DFT results

## lautite (CuAsS) (space group Pnma)
r2SCAN+D4 results
nuclear quadrupole resonance frequency of arsenic-75: 67.5 MHz